Simulation summary

r²SCAN gives trigonal CuBe₇Zn₄ intermetallic (space group No. 164) a density of 5.28 g/cm³, an energy above competing phases of 48 meV/atom, a cohesive energy of 3.03 eV/atom and a states at Fermi level of 0.18 per eV per atom.